{"formula": "pristine (100) surface of TiN", "case": "reaction [C2H5S2]* + MoCl5 → Cl* + [C2H5S2]MoCl4* at a full inhibitor layer of 1,2-ethanedithiol (bound by ethanedithiol → C2H5S2* + ½ H2; 3.4 per nm²), 1.78 nm² cell, gas at 10 Pa", "xc": "transition-state theory on rev-vdW-DF2//r2SCAN+rVV10", "remark": "not checked against measurements; its electronic state is in doubt; the adsorbed precursor is ionized, so this holds only at about one per cell; the product can fall back, so it assumes a further step that takes 1 s; the reference layer relaxed to a lower form; with estimated vibrations", "log10 of the net rate per site in s⁻¹, ignoring competing reactions (250 °C)": -2.7, "log10 of the net rate per site in s⁻¹, ignoring competing reactions (400 °C)": -5.1, "log10 of the net rate per site in s⁻¹, ignoring competing reactions (550 °C)": -6.9}
{"formula": "W(110)-(2×1)-O (0.5 ML, threefold hollow sites)", "case": "reaction RuCp2 → C10H9Ru* + H* (by C-H scission, on the surface's metal atoms; RuCp2 = bis(cyclopentadienyl)ruthenium), 1.13 nm² cell, gas at 10 Pa", "xc": "transition-state theory on rev-vdW-DF2//r2SCAN+rVV10", "remark": "this method missed its lab check on sticking probabilities; assumes that the H is carried off", "log10 of the net rate per site in s⁻¹, ignoring competing reactions (150 °C)": 0.0, "log10 of the net rate per site in s⁻¹, ignoring competing reactions (250 °C)": 0.0, "log10 of the net rate per site in s⁻¹, ignoring competing reactions (350 °C)": 0.0, "log10 of the net rate per site in s⁻¹, ignoring competing reactions (450 °C)": 0.0}
{"formula": "OH-terminated amorphous HfO2 (6.7 OH nm⁻²)", "case": "reaction O-[C6H11]* + MoO2Cl2 → O-MoOCl2(O[C6H11])* at a full inhibitor layer of 3-hexyne (bound by hexyne + H* → C6H11*; 2.5 per nm²), less one molecule per cell,, 1.19 nm² cell, gas at 10 Pa", "xc": "transition-state theory on rev-vdW-DF2//r2SCAN+rVV10", "remark": "not checked against measurements; from a constrained structure, not a true saddle; one patch of a glass that a learned potential made; the product can fall back, so it assumes a further step that takes 1 s; with estimated vibrations", "log10 of the net rate per site in s⁻¹, ignoring competing reactions (250 °C)": -8.5, "log10 of the net rate per site in s⁻¹, ignoring competing reactions (400 °C)": -9.5, "log10 of the net rate per site in s⁻¹, ignoring competing reactions (550 °C)": -10.3}
{"formula": "OH-terminated amorphous SiO2 (4.1 OH nm⁻²)", "case": "reaction [C2H3O2]* + RuCpEt(CO)2 → [C2H3O2]Ru(C5H5)Et(CO)* + CO (RuCpEt(CO)2 = dicarbonyl(cyclopentadienyl)(ethyl)ruthenium) at a full inhibitor layer of acetic acid (bound by AcOH + OH* → C2H3O2* + H2O; 3.4 per nm²), 1.45 nm² cell, gas at 10 Pa", "xc": "transition-state theory on r2SCAN+rVV10", "remark": "not checked against measurements; an unconfirmed saddle; one patch of a glass that a learned potential made; the slab has a lower form; with estimated vibrations", "log10 of the net rate per site in s⁻¹, ignoring competing reactions (150 °C)": -22.4, "log10 of the net rate per site in s⁻¹, ignoring competing reactions (250 °C)": -18.3, "log10 of the net rate per site in s⁻¹, ignoring competing reactions (350 °C)": -15.6}
{"formula": "clean (111) facet of Cu", "case": "reaction HfCl4 → HfCl3* + Cl* at a full inhibitor layer of benzoic acid (bound by PhCOOH → C7H5O2* + ½ H2; 5.4 per nm²), less one molecule per cell,, 1.48 nm² cell, gas at 10 Pa", "xc": "transition-state theory on optB88-vdW//r2SCAN+rVV10", "remark": "not checked against measurements; from a constrained structure, not a true saddle; the inhibitors move aside, over an unknown barrier; the product can fall back, so it assumes a further step that takes 1 s; the top may be a constrained point on the way into the layer; with estimated vibrations", "log10 of the net rate per site in s⁻¹, ignoring competing reactions (150 °C)": -13.2, "log10 of the net rate per site in s⁻¹, ignoring competing reactions (250 °C)": -13.0, "log10 of the net rate per site in s⁻¹, ignoring competing reactions (350 °C)": -12.9}